Calculated properties

MgLuCuP₂ [#156]
functional: r²SCAN
lowest optical phonon at the zone centre (negative if imaginary): 87.56 cm⁻¹
mean lattice thermal conductivity at 300 K: 2.339 W/(m K)
lattice thermal conductivity across the c axis at 300 K: 2.932 W/(m K)
lattice thermal conductivity along the c axis at 300 K: 1.154 W/(m K)
mean lattice thermal conductivity at 300 K with a single isotope of each element: 2.353 W/(m K)

SnGe₃O₈ [#148]
functional: r²SCAN
theoretical band gap: 1.97 eV

Na₂AlGaS₄ [#82]
functional: LDA
hole mass (harmonic mean over directions): 0.656 m_e
shear modulus (Hill average): 9.76 GPa
Young's modulus (Hill average): 27.02 GPa
elastic constant C11: 88.60 GPa
elastic constant C12: 34.35 GPa

spinel CdAl₂O₄, under +4.5% shear between [110] and [001]
functional: GGA-PBEsol
energy relative to the unstrained cell: 6.673 meV/atom
shear stress: 4.531 GPa

MgZrO₃ [#167]
functional: MACE-MPA-0+D3(BJ) (machine-learned potential)
volume: 12.2 Å³/atom

Ti₂CuPdGa₂ [#187]
functional: TM
density of states within about 0.2 eV of the Fermi level: 0.785 states/eV per atom

Sr4Te3 [R-3m], +2% uniaxial strain along [11-20]
functional: HSE
theoretical band gap: 0.00 eV

Cs₂K₂ZnBi₂ [#166]
functional: SOGGA
hole mass (harmonic mean over directions): 1.184 m_e
shear modulus (Hill average): 5.49 GPa
Young's modulus (Hill average): 14.07 GPa
elastic constant C11: 19.48 GPa
elastic constant C12: 7.48 GPa

Hf₆Nb₂MoIn₃ [#65]
functional: r²SCAN
formation energy: -0.21 eV/atom

ZnCuGaAl [#67]
functional: GGA-PBEsol
formation energy: -0.02 eV/atom

ScMnAsO [#129], +1% (001) biaxial strain, out-of-plane dimension fixed
functional: HSE
magnetic moment: 1.18 μB/atom

Y2ScNa3O6 [C2/m]
functional: GGA-PBEsol
lowest optical phonon at the zone centre (negative if imaginary): 119.2 cm⁻¹
mean electronic relative permittivity: 3.709
long-wavelength refractive index (mean over directions): 1.926

β-Al₂TiO₅ [#63], +1.2% uniaxial deformation along [010]
functional: HSE
theoretical smallest direct gap: 5.001 eV

AlInSe₂ [#8]
functional: GGA-PBEsol
highest zone-centre vibration of the computed cell: 342.3 cm⁻¹

Ag₈SF₆ [#148]
functional: GGA-PBEsol
formation energy: -0.76 eV/atom

Li₂CdI₄ [#111], +2.4% biaxial strain parallel to (001)
functional: r²SCAN
lattice constant a: 6.604 Å
lattice constant c: 6.062 Å
density: 3.982 g/cm³
mean distance to the nearest neighbour: 2.793 Å
shortest distance from I to its first shell of neighbours: 2.788 Å
longest distance from I to its first shell of neighbours: 2.821 Å